DFT results

## CdMg3O4 (#139)
DFT (r2SCAN) results
ρ: 4.97 g/cm^3
energy relative to the most stable decomposition products: 105 meV per atom
atomisation energy per atom: 4.64 eV atom⁻¹

## Zr3Sn2N2 (R-3m)
DFT (r2SCAN) results
ρ: 7.61 g/cm^3
energy relative to the most stable decomposition products: 120 meV per atom
atomisation energy per atom: 5.92 eV atom⁻¹
density of states at the Fermi energy: 0.21 per eV per atom

## Hf3Sr2O8 (#12)
DFT (r2SCAN) results
ρ: 7.07 g/cm^3
atomisation energy per atom: 7.11 eV atom⁻¹

## BeSiSb2 (#122)
r2SCAN+rVV10 results
ρ: 4.79 g/cm^3
energy relative to the most stable decomposition products: 39 meV per atom
atomisation energy per atom: 3.53 eV atom⁻¹

## Nb3GaAl8 (Immm)
DFT (PBEsol) results
ρ: 4.99 g/cm^3
energy relative to the most stable decomposition products: 1 meV per atom
density of states at the Fermi energy: 0.13 per eV per atom

## hexagonal Y2O2S (P-3m1)
r2SCAN+rVV10 results
ρ: 4.93 g/cm^3
energy relative to the most stable decomposition products: -111 meV per atom
atomisation energy per atom: 7.06 eV atom⁻¹
measured: density = 4.86 g/cm³ (trigonal, 293 K)

## NbBiCs5O3 (#36)
r2SCAN+rVV10 results
ρ: 4.22 g/cm^3
energy relative to the most stable decomposition products: 81 meV per atom
atomisation energy per atom: 3.75 eV atom⁻¹
density of states at the Fermi energy: 0.14 per eV per atom

## Ga4ZrTm (#12)
DFT (r2SCAN) results
ρ: 8.17 g/cm^3
energy relative to the most stable decomposition products: 18 meV per atom
density of states at the Fermi energy: 0.37 per eV per atom

## VTaO5 (#62)
DFT (r2SCAN) results
ρ: 5.18 g/cm^3
energy relative to the most stable decomposition products: 27 meV per atom
atomisation energy per atom: 6.64 eV atom⁻¹

## AgAuSe2 (C2/m)
r2SCAN+rVV10 results
ρ: 8.61 g/cm^3
energy relative to the most stable decomposition products: -5 meV per atom
atomisation energy per atom: 3.18 eV atom⁻¹
density of states at the Fermi energy: 0.14 per eV per atom

## ReV2Ba3RbO12 (#164)
DFT (r2SCAN) results
ρ: 5.07 g/cm^3
energy relative to the most stable decomposition products: 31 meV per atom
atomisation energy per atom: 5.81 eV atom⁻¹

## Ta16CrAl7O48 (#65)
DFT (r2SCAN) results
ρ: 8.36 g/cm^3
energy relative to the most stable decomposition products: 34 meV per atom
atomisation energy per atom: 7.10 eV atom⁻¹

## Pd7CdBrF15 (#1)
r2SCAN0 results
ρ: 6.39 g/cm^3
energy relative to the most stable decomposition products: 58 meV per atom

## Zr11C10O2 (#164)
DFT (PBEsol) results
ρ: 6.65 g/cm^3
energy relative to the most stable decomposition products: 46 meV per atom
density of states at the Fermi energy: 0.11 per eV per atom

## Bi2Hf46O94(O2) (Imm2)
DFT (r2SCAN) results
ρ: 10.41 g/cm^3
energy relative to the most stable decomposition products: 64 meV per atom
atomisation energy per atom: 7.58 eV atom⁻¹

## NaBa2Sr2SiS4 (P-42m)
DFT (r2SCAN) results
ρ: 3.53 g/cm^3
energy relative to the most stable decomposition products: 57 meV per atom
atomisation energy per atom: 4.44 eV atom⁻¹